α-alumina, nearest-neighbor La_Al–C_Al pair, charge +2, spin 1/2, about C1 symmetry, nucleus: O with 4 Al at 1.85 to 1.98 Å, 4.83 Å from the atom with the most spin by r2SCAN on HSE06 geometries (remark: in a test radical the isotropic part was over 25% off the all-electron value) -> isotropic part of the ¹⁷O hyperfine tensor -4.41 MHz, A_dip(¹⁷O) (A∥ = A_iso + 2A_dip) -3.75 MHz
monoclinic zirconia, Mn_Zr defect, charge -2, spin 5/2, about C1 symmetry, nucleus: O with 3 Zr at 2.10 to 2.21 Å and 1 Mn at 2.33 Å, 2.33 Å from the atom with the most spin by DD-PBE0 on HSE06 geometries -> isotropic part of the ¹⁷O hyperfine tensor -5.66 MHz, A_dip(¹⁷O) (A∥ = A_iso + 2A_dip) -1.12 MHz, electric quadrupole interaction constant eQV_zz/h of O-17 0.50 MHz, atomic spin population (Voronoi partitioning) 0.038 electrons
HfZrO4 [Pc], Al on Hf's site next to N on O's site, polar orthorhombic phase, Hf and Zr in alternate (001) planes, charge -1, spin 1/2, on the O site with 2 Hf and 1 Zr at a mean 2.11 Å, about C1 symmetry, nucleus: O with 1 Hf at 2.02 Å and 2 Zr at 2.02 to 2.12 Å, 2.9 Å from the atom with the most spin by r2SCAN on HSE06 geometries (remark: this charge is never the stable one; in a test radical the isotropic part was over 25% off the all-electron value) -> isotropic part of the ¹⁷O hyperfine tensor -8.06 MHz, A_dip(¹⁷O) (A∥ = A_iso + 2A_dip) -2.98 MHz
rutile TiO2 [P42/mnm], Rh on Ti's site, charge 0, spin 1/2, about C2h symmetry, nucleus: O with 3 Ti at 1.94 to 1.98 Å, 4.08 Å from the atom with the most spin, mean of 4 alike, the lower in isotropic coupling's size of 2 such by PBEsol on HSE06 geometries -> isotropic part of the ¹⁷O hyperfine tensor -0.39 MHz, A_dip(¹⁷O) (A∥ = A_iso + 2A_dip) -0.80 MHz, electric quadrupole interaction constant eQV_zz/h of O-17 1.02 MHz, atomic spin population (Voronoi partitioning) 0.004 electrons
monoclinic hafnium oxide, nearest-neighbor Ti_Hf–Al_Hf pair, charge 0, spin 1/2, about C1 symmetry, nucleus: O with 1 Al at 2.10 Å, 1 Ti at 2.24 Å and 1 Hf at 2.26 Å, with the most spin by DD-PBE0 on HSE06 geometries (remark: a lower, rearranged state exists) -> isotropic part of the ¹⁷O hyperfine tensor -47.9 MHz, A_dip(¹⁷O) (A∥ = A_iso + 2A_dip) -128 MHz, electric quadrupole interaction constant eQV_zz/h of O-17 -14.2 MHz, atomic spin population (Voronoi partitioning) 0.879 electrons
beta-Ga2O3 [C2/m], Hf on Ga's site next to Li on Ga's site, charge 0, spin 1/2, on the Ga site with 6 O at a mean 2.00 Å and the Ga site with 6 O at a mean 2.00 Å, about C1 symmetry, nucleus: O with 2 Ga at 1.80 to 1.81 Å and 1 Li at 1.98 Å, 2.91 Å from the atom with the most spin by HSE06 -> isotropic part of the ¹⁷O hyperfine tensor -8.72 MHz, A_dip(¹⁷O) (A∥ = A_iso + 2A_dip) -5.95 MHz, electric quadrupole interaction constant eQV_zz/h of O-17 5.77 MHz, η 0.55, atomic spin population (Voronoi partitioning) 0.033 electrons, PAW-sphere s spin population of the atom 0.001 electrons
quartz (silica) [#154], nearest-neighbor Cu_i–Ga_Si pair, charge -1, spin 1/2, about C1 symmetry, nucleus: O with 2 Si at 1.61 to 1.69 Å, 2.77 Å from the atom with the most spin by r2SCAN on HSE06 geometries (remark: this charge is never the stable one; in a test radical the isotropic part was over 25% off the all-electron value) -> isotropic part of the ¹⁷O hyperfine tensor -90.0 MHz, A_dip(¹⁷O) (A∥ = A_iso + 2A_dip) -17.7 MHz
bixbyite indium oxide [#206], Cr_In defect, charge +2, spin 1/2, on the In site with 6 O at a mean 2.19 Å, about C2 symmetry, nucleus: O with 1 Cr at 1.73 Å and 2 In at 2.38 to 2.49 Å, 1.73 Å from the atom with the most spin, mean of 2 alike by HSE06 -> isotropic part of the ¹⁷O hyperfine tensor 7.71 MHz, A_dip(¹⁷O) (A∥ = A_iso + 2A_dip) -8.25 MHz, electric quadrupole interaction constant eQV_zz/h of O-17 -3.34 MHz, η 0.74, atomic spin population (Voronoi partitioning) -0.093 electrons, PAW-sphere s spin population of the atom -0.002 electrons
zircon-type hafnium silicate, nearest-neighbor V_Hf–Ti_Hf pair, charge -1, spin 1/2, about C1 symmetry, nucleus: O with 1 Si at 1.69 Å and 1 Hf at 2.36 Å, with the most spin by PBEsol on HSE06 geometries (remark: this charge is never the stable one) -> isotropic part of the ¹⁷O hyperfine tensor -20.5 MHz, A_dip(¹⁷O) (A∥ = A_iso + 2A_dip) -90.2 MHz, electric quadrupole interaction constant eQV_zz/h of O-17 -9.25 MHz, atomic spin population (Voronoi partitioning) 0.615 electrons
MgO [Fm-3m], Sc on Mg's site next to Sc on Mg's site, charge +1, spin 1/2, about D2h symmetry, nucleus: O with 6 Mg at 2.09 to 2.10 Å, 4.71 Å from the atom with the most spin, mean of 2 alike by PBEsol on HSE06 geometries -> isotropic part of the ¹⁷O hyperfine tensor -3.60 MHz, A_dip(¹⁷O) (A∥ = A_iso + 2A_dip) -0.27 MHz, electric quadrupole interaction constant eQV_zz/h of O-17 0.29 MHz, atomic spin population (Voronoi partitioning) 0.002 electrons
cubic yttrium oxide, Fe_Y defect, charge 0, spin 5/2, on the Y site with 6 O at a mean 2.28 Å, about S6 symmetry, nucleus: O with 1 Fe at 2.13 Å and 3 Y at 2.27 to 2.32 Å, 2.13 Å from the atom with the most spin, mean of 6 alike by PBEsol on HSE06 geometries -> isotropic part of the ¹⁷O hyperfine tensor -9.00 MHz, A_dip(¹⁷O) (A∥ = A_iso + 2A_dip) -2.12 MHz, electric quadrupole interaction constant eQV_zz/h of O-17 -2.14 MHz, atomic spin population (Voronoi partitioning) 0.135 electrons
rutile GeO2 [P42/mnm], Co on Ge's site, charge -2, spin 3/2, about D2h symmetry, nucleus: O with 3 Ge at 1.87 to 1.90 Å, 4.46 Å from the atom with the most spin, mean of 8 alike by HSE06 -> isotropic part of the ¹⁷O hyperfine tensor -0.54 MHz, A_dip(¹⁷O) (A∥ = A_iso + 2A_dip) -0.21 MHz, electric quadrupole interaction constant eQV_zz/h of O-17 8.08 MHz, η 0.18, atomic spin population (Voronoi partitioning) 0.002 electrons, spin-up minus spin-down p occupation in the atom's PAW sphere 0.001 electrons